DFT results

Si(111), with one F on each top Si atom, etch step F2(g) → F (on a further Si) + F (on its neighbour Si and a further Si), with the surface's Si-Si parted (the first reaction of F2 near the Si-Si back bond of (*Si)3SiF), 1.15 nm² cell / transition-state theory on HSE06-D3(BJ)//r2SCAN+rVV10 (remark: r2SCAN+rVV10 missed its lab check on barriers; another bond may react more easily) / log10 of the rate of passing over the activation barrier in s⁻¹ per available site, gas reactant at 1 Torr, 25 °C: -3.2 / log10 of the rate of passing over the activation barrier in s⁻¹ per available site, gas reactant at 1 Torr, 250 °C: -0.4 / log10 of the rate of passing over the activation barrier in s⁻¹ per available site, gas reactant at 1 Torr, 600 °C: 1.2